DFT results

At the DFT (r2SCAN) level, Ca$_6$NiRhCu$_2$ in Pm, #6 shows an average bond length from Rh to its 9 closest atoms of 3.113 Å and an average bond length from Ni to its 9 closest atoms of 3.145 Å.